DFT results

According to PET-OMat-S (machine-learned potential), a neutral missing Ni atom in L12 Ni<sub>3</sub>Fe (iron-rich, 32 atoms/cell) has a formation energy of 1.65 eV. According to LDA, the (100) surface of RuCuAl4 in I422 (12.0 Å film) (remark: doubtful: it includes the strain energy of another functional's geometry) has a surface energy of 1.84 J/m2. According to PBE, Hg substituting for In in AgInOSe in I2<sub>1</sub>2<sub>1</sub>2<sub>1</sub> (dopant: Hg, 12.5%) has a lattice constant a of 5.319 Å, a lattice constant b of 6.072 Å, a lattice constant c of 10.74 Å, a mean distance from the doped site to its 2 nearest neighbours of 2.346 Å and a change in volume per atom of -0.198 %. At the PBE level, the (010) surface plane of TiVSi<sub>4</sub> in Amm2 (thickness t = 3.5 Å) shows a density of states within about 0.2 eV of the Fermi level of 1.355 states/eV per atom. According to RPBE, the (110) surface plane of zinc-blende copper monobromide (thickness t = 11.9 Å) has a calculated smallest direct gap of 1.647 eV. Experiment gives bulk CuBr (cubic, F-43m) a band gap of 2.94 eV (300 K, direct). At the PBE level, the (110) surface of InN in F-43m (14.1 Å film) shows an ionization energy of 5.12 eV. At the PBE level, the (010) surface plane of ordered PtGe<sub>0.5</sub>Si<sub>0.5</sub> in Pmc2<sub>1</sub> (thickness t = 18.3 Å) shows a work function of 4.59 eV. At the r²SCAN level, the neutral Sr self-interstitial in SrPd<sub>2</sub>AsP in I4mm (25-atom cell, μ<sub>i</sub> = μ<sub>i</sub>(pure element)) shows a formation energy of 3.27 eV. According to PBEsol, the (11-20) surface plane of InGaO<sub>3</sub> in R3c (thickness t = 5.3 Å) has an ionization energy of 6.79 eV. According to PW91, GeSc<sub>2</sub>S<sub>4</sub> in I-4m2 (remark: doubtful: it includes the strain energy of another functional's geometry) has a formation energy of -1.34 eV/atom. At the PBEsol level, a freestanding sheet of Ga<sub>6</sub>Te<sub>2</sub>Se<sub>3</sub>S (remark: doubtful: it includes the strain energy of another functional's geometry) shows an energy of mixing from Ga3TeSe2 and Ga3TeS2 as such sheets of 0.909 meV/atom. According to HSE06, Pb substituting for In (next to 1 In and 3 Te) in In<sub>3</sub>GaTe<sub>2</sub>Se<sub>2</sub> in P3m1 (sublattice concentration 1/12) (remark: doubtful) has a net spin moment of the cell of 0.495 μB and a largest spin moment on one atom of 0.095 μB.